First-principles data

r²SCAN run on La₃Cu₂Al₃ (P2₁/m), lead dopant on an aluminum site (9-fold site), 1 out of 12 finished: density of states within about 0.4 eV of the Fermi energy = 0.687 states/eV per atom
r²SCAN run on In₆N₅As (P3m1), neutral indium vacancy (site 3 of 6), 36-atom supercell, referenced to the pure elements finished: E_f = 5.2 eV
HSE06 run on TlSe-type InGaTe2 (I4/mcm), Na substituting for In, 1 in 8 finished: calculated largest energy gap near the Fermi level = 0.645 eV, calculated occupied-unoccupied gap = 0.645 eV
PBEsol run on Mg₄NbPd₅(110) slab (P4/mmm), film thickness 8.3 Å finished: surface energy = 1.5 J m⁻²
r²SCAN run on RbCdSbBr₆ (P312) finished: Voigt–Reuss–Hill shear modulus = 4.77 GPa, Young's modulus (Voigt–Reuss–Hill average) = 12.71 GPa, elastic stiffness constant C11 = 26.87 GPa, elastic stiffness constant C12 = 15.00 GPa, elastic stiffness constant C13 = 9.82 GPa, elastic stiffness constant C33 = 10.49 GPa
HSE06 run on HfMoGe (P31m), neutral germanium vacancy (next to 6 Hf and 3 Mo), supercell of 27 atoms finished: density of states within about 0.4 eV of the Fermi energy = 0.587 states/eV per atom
PET-OMat-S (machine-learned potential) run on Tl₅BiSe₄(010) slab (C2/m), film thickness 8.6 Å finished: surface energy = 0.2 J m⁻²
LDA run on K2AgCuTe2 (P-6m2) finished: calculated largest energy gap near the Fermi level = 0.493 eV, calculated occupied-unoccupied gap = 0.493 eV
PBEsol run on CaNi₂Ga (C2/m), sodium dopant on a calcium site (20-fold site), 1 out of 9 finished: ΔE_sub = 1.2 eV
AM05 run on Cs₂GeCl₄Br₂(100) slab (I4/mmm), film thickness 11.1 Å finished: ionization potential (IP) = 6.3 eV
PBEsol run on Pd₁₃Ni₂(010) slab (P1̄), film thickness 12.6 Å finished: work function Φ = 5.0 eV
r2SCAN+D3(BJ) run on In3Ga3Se4Te2 (Cm) finished: formation energy from the elements = -0.6 eV atom⁻¹
PBEsol run on CaMg2Cu2, (010) film, about 9 Å thick (on the ordered crystal's own axes) (remark: doubtful) finished: density of states within about 0.2 eV of the Fermi energy = 0.545 states/eV per atom
PBEsol run on IrCuZn₆ (Pmm2), nickel dopant on a copper site, 1 out of 4 finished: density of states within about 0.4 eV of the Fermi energy = 0.300 states/eV per atom
r²SCAN run on Co₂GaAl, (110) surface slab, thickness ≈ 8 Å, In substituted for the outermost Al finished: work function Φ = 4.6 eV
HISS+SOC run on Pb₄Se₃Te(100) slab (Imm2), film thickness 6.2 Å finished: calculated band gap E_g = 1.3 eV